Computed values

When SrPd4SbP2 (space group P4/mmm) is calculated with DFT-r2SCAN, the average Sr Bader charge is 1.41 e, the average Pd Bader charge is -0.26 e, the average Sb Bader charge is 0.48 e and the average P Bader charge is -0.41 e.
When HfTe4Br6 (space group P-1, no. 2) is calculated with r2SCAN+rVV10, the average Hf Bader charge is 2.32 e, the average Te Bader charge is 0.33 e and the average Br Bader charge is -0.61 e.
We ran DFT-r2SCAN on Pd4Sr2LiAs3 (space group P-4m2, no. 115) and found that its average Li Bader charge is 0.85 e, its average Sr Bader charge is 1.42 e, its average Pd Bader charge is -0.54 e and its average As Bader charge is -0.50 e.
When Zn2RbAsH2 (space group Cmcm, no. 63) is calculated with DFT-r2SCAN, the average Rb Bader charge is 0.82 e, the average Zn Bader charge is 0.58 e, the average As Bader charge is -1.06 e and the average H Bader charge is -0.46 e.
When Pt3PdSr2Ge4 (space group P-4m2, no. 115) is calculated with DFT-r2SCAN, the average Sr Bader charge is 1.43 e, the average Pd Bader charge is -0.50 e, the average Pt Bader charge is -1.13 e and the average Ge Bader charge is 0.26 e.
We ran r2SCAN+rVV10 on C17H13FO2 (space group P-1) and found that its average C Bader charge is 0.10 e, its average H Bader charge is 0.11 e, its average O Bader charge is -1.18 e and its average F Bader charge is -0.70 e.
When AlFeCu2Sr2O7 (space group Ima2, no. 46) is calculated with r2SCAN+U, the average Sr Bader charge is 1.61 e, the average Cu Bader charge is 1.11 e, the average Fe Bader charge is 1.73 e, the average Al Bader charge is 2.56 e and the average O Bader charge is -1.39 e.
When IrNb3(PO4)6 (space group R3) is calculated with DFT-r2SCAN, the average Ir Bader charge is 1.75 e, the average Nb Bader charge is 3.03 e, the average P Bader charge is 3.91 e and the average O Bader charge is -1.43 e.
We ran DFT-r2SCAN on In4PtPd2Ba (space group R-3m, no. 166) and found that its average Ba Bader charge is 1.24 e, its average Pd Bader charge is -0.73 e, its average Pt Bader charge is -1.04 e and its average In Bader charge is 0.32 e.
We ran r2SCAN+U on PdCuCs2O4 (space group Amm2, no. 38) and found that its average Cs Bader charge is 0.87 e, its average Cu Bader charge is 1.21 e, its average Pd Bader charge is 0.98 e and its average O Bader charge is -0.98 e.
We ran DFT-r2SCAN on HfVMo (space group Imma) and found that its average Hf Bader charge is 1.20 e, its average V Bader charge is 0.09 e and its average Mo Bader charge is -1.30 e.
When CaCuO5As (space group P212121, no. 19) is calculated with DFT-r2SCAN, the average Ca Bader charge is 1.67 e, the average Cu Bader charge is 1.36 e, the average As Bader charge is 2.80 e and the average O Bader charge is -1.17 e.
When C21H14ClNO (space group P-1, no. 2) is calculated with r2SCAN+rVV10, the average C Bader charge is 0.09 e, the average H Bader charge is 0.07 e, the average O Bader charge is -1.24 e, the average N Bader charge is -1.31 e and the average Cl Bader charge is -0.27 e.
We ran r2SCAN+rVV10 on C11H18N2Sn (space group P-1, no. 2) and found that its average N Bader charge is -1.31 e, its average H Bader charge is 0.02 e, its average Sn Bader charge is 1.91 e and its average C Bader charge is 0.02 e.
When Al2PtMg (space group Cmcm, no. 63) is calculated with DFT-r2SCAN, the average Mg Bader charge is 1.61 e, the average Pt Bader charge is -4.19 e and the average Al Bader charge is 1.29 e.
We ran r2SCAN+rVV10 on ZrAt2Cl (space group Cmcm) and found that its average Zr Bader charge is 1.70 e, its average At Bader charge is -0.49 e and its average Cl Bader charge is -0.72 e.
We ran DFT-r2SCAN on SrLaReN4 (space group P21/m) and found that its average Sr Bader charge is 1.59 e, its average La Bader charge is 1.95 e, its average Re Bader charge is 2.16 e and its average N Bader charge is -1.43 e.
We ran DFT-r2SCAN on Sn6ScSr3 (space group R-3c, no. 167) and found that its average Sr Bader charge is 1.33 e, its average Sc Bader charge is 1.45 e and its average Sn Bader charge is -0.91 e.
We ran DFT-r2SCAN on Au2AgCuPd4 (space group P4/mmm, no. 123) and found that its average Pd Bader charge is -0.04 e, its average Cu Bader charge is 0.37 e, its average Ag Bader charge is 0.22 e and its average Au Bader charge is -0.21 e.
When Al2Fe3Si (space group P63/mmc, no. 194) is calculated with DFT-r2SCAN, the average Fe Bader charge is -0.71 e, the average Al Bader charge is 1.43 e and the average Si Bader charge is -0.71 e.
We ran r2SCAN+rVV10 on Rb2TeI4 (space group I4/mmm, no. 139) and found that its average Rb Bader charge is 0.83 e, its average Te Bader charge is 0.38 e and its average I Bader charge is -0.51 e.
We ran DFT-r2SCAN on D019 Ir3Mo and found that its average Mo Bader charge is 1.21 e and its average Ir Bader charge is -0.40 e.
When AgTlSbBr5 (space group C2/c, no. 15) is calculated with r2SCAN+rVV10, the average Tl Bader charge is 0.71 e, the average Ag Bader charge is 0.50 e, the average Sb Bader charge is 1.43 e and the average Br Bader charge is -0.53 e.
When La4PN2Te2 (space group C2/m, no. 12) is calculated with r2SCAN+rVV10, the average La Bader charge is 1.77 e, the average P Bader charge is -1.38 e, the average N Bader charge is -1.65 e and the average Te Bader charge is -1.21 e.
When Cu4PdSr2Sb3 (space group P-4m2, no. 115) is calculated with DFT-r2SCAN, the average Sr Bader charge is 1.41 e, the average Pd Bader charge is -0.56 e, the average Cu Bader charge is -0.11 e and the average Sb Bader charge is -0.61 e.
We ran r2SCAN+U on CoIn(BO3)2 (space group R-3) and found that its average Co Bader charge is 1.62 e, its average In Bader charge is 2.06 e, its average B Bader charge is 2.42 e and its average O Bader charge is -1.42 e.
We ran r2SCAN+U on Fe4O(PO4)2 (space group P21/c) and found that its average Fe Bader charge is 1.50 e, its average P Bader charge is 3.87 e and its average O Bader charge is -1.53 e.
We ran DFT-r2SCAN on Bi2IrCoHf2 (space group Pm, no. 6) and found that its average Hf Bader charge is 1.62 e, its average Co Bader charge is -0.97 e, its average Ir Bader charge is -1.74 e and its average Bi Bader charge is -0.26 e.
We ran DFT-r2SCAN on TmSeO3Cl (space group Pnma, no. 62) and found that its average Tm Bader charge is 2.26 e, its average Se Bader charge is 2.15 e, its average Cl Bader charge is -0.77 e and its average O Bader charge is -1.22 e.
When Ag7Mg2 (space group Cmcm, no. 63) is calculated with DFT-r2SCAN, the average Mg Bader charge is 1.56 e and the average Ag Bader charge is -0.45 e.
When InLaRb2Br6 (space group P21/c, no. 14) is calculated with r2SCAN+rVV10, the average Rb Bader charge is 0.86 e, the average La Bader charge is 2.00 e, the average In Bader charge is 0.75 e and the average Br Bader charge is -0.74 e.
When Mn5NaCl12 (space group C2/m, no. 12) is calculated with r2SCAN+U+rVV10, the average Na Bader charge is 0.87 e, the average Mn Bader charge is 1.48 e and the average Cl Bader charge is -0.69 e.